DFT results

Calculations on Pd on Si's site in 3C-SiC (F-43m) (with the pure elements as reservoirs) with rev-vdW-DF2 with HSE06 band edges (remark: not checked against measurements) yield an E<sub>form</sub> (E<sub>F</sub> at midgap) of 5.25 eV and a thermodynamically stable charge state at E<sub>F</sub> = E<sub>VBM</sub> + E<sub>g</sub>/2 of 1 e. Calculations on Mo on Ti's site in rutile TiO2 (P42/mnm) (with the pure elements as reservoirs) with HSE06 (remark: a hybrid suits this metal reservoir poorly; not checked against measurements) yield an E<sub>form</sub> (E<sub>F</sub> at midgap) of 2.82 eV, a thermodynamically stable charge state at E<sub>F</sub> = E<sub>VBM</sub> + E<sub>g</sub>/2 of 2 e, a formation energy in the +2 charge state with the Fermi level at the valence band maximum of -0.58 eV, a formation energy in the +1 charge state with the Fermi level at the valence band maximum of 1.59 eV, a formation energy in the 0 charge state with the Fermi level at the valence band maximum of 4.13 eV and a formation energy in the -1 charge state with the Fermi level at the valence band maximum of 6.91 eV.